First-principles data

formula  space group  system  theory  remark  result
alpha-Ga2O3  No. 167  Zn substitutional on Ga (ZnGa), charge state +1, 2 unpaired electrons, free-carrier scattering neglected, defect concentration 1 × 10²⁰ cm⁻³  HSE06 (partly with r2SCAN force constants) + T-matrix and Boltzmann transport  the same calculation in r2SCAN missed its lab check on dopants that give free carriers; the defect's scattering is probably a little low; leaves out scattering by the defect's spin or reorientation; the change in the bonds probably reaches beyond the atoms calculated  mean phonon-defect scattering rate τ⁻¹ at 1.5 THz from the force-constant perturbation V_K alone 3.1 ns⁻¹; mean phonon-defect scattering rate τ⁻¹ at 2 THz from the force-constant perturbation V_K alone 12 ns⁻¹; mean phonon-defect scattering rate τ⁻¹ at 3 THz from the force-constant perturbation V_K alone 98 ns⁻¹; mean phonon-defect scattering rate τ⁻¹ at 4 THz from the force-constant perturbation V_K alone 83 ns⁻¹; mean phonon-defect scattering rate τ⁻¹ at 6 THz from the force-constant perturbation V_K alone 84 ns⁻¹; mean phonon-defect scattering rate τ⁻¹ at 8 THz from the force-constant perturbation V_K alone 120 ns⁻¹
bixbyite In2O3  Ia-3  Co on In's site, S6-symmetric In site, charge +1, 1 unpaired electron, no free-carrier scattering, 1e20 defects/cm³  r2SCAN + T-matrix and Boltzmann transport  this method missed its lab check on dopants that give free carriers; the defect's scattering is probably a little low; leaves out scattering by the defect's spin or reorientation; the change in the bonds probably reaches beyond the atoms calculated  mean phonon-defect scattering rate τ⁻¹ at 0.5 THz from the force-constant perturbation V_K alone 0.0082 ns⁻¹; mean phonon-defect scattering rate τ⁻¹ at 1 THz from the force-constant perturbation V_K alone 0.12 ns⁻¹; mean phonon-defect scattering rate τ⁻¹ at 1.5 THz from the force-constant perturbation V_K alone 0.61 ns⁻¹; mean phonon-defect scattering rate τ⁻¹ at 2 THz from the force-constant perturbation V_K alone 2.3 ns⁻¹; mean phonon-defect scattering rate τ⁻¹ at 3 THz from the force-constant perturbation V_K alone 24 ns⁻¹; mean phonon-defect scattering rate τ⁻¹ at 4 THz from the force-constant perturbation V_K alone 47 ns⁻¹
ZnInGaO4  No. 160  Ag substitutional on Ga (AgGa), ordered cell, neutral defect density 1e20 cm⁻³  r2SCAN + T-matrix and Boltzmann transport  this method missed its lab check; the real, disordered material conducts heat much less well  mean phonon-defect scattering rate τ⁻¹ at 0.5 THz from the force-constant perturbation V_K alone 0.023 ns⁻¹; mean phonon-defect scattering rate τ⁻¹ at 1 THz from the force-constant perturbation V_K alone 0.34 ns⁻¹; mean phonon-defect scattering rate τ⁻¹ at 1.5 THz from the force-constant perturbation V_K alone 2.0 ns⁻¹; mean phonon-defect scattering rate τ⁻¹ at 2 THz from the force-constant perturbation V_K alone 14 ns⁻¹; mean phonon-defect scattering rate τ⁻¹ at 3 THz from the force-constant perturbation V_K alone 60 ns⁻¹; mean phonon-defect scattering rate τ⁻¹ at 4 THz from the force-constant perturbation V_K alone 51 ns⁻¹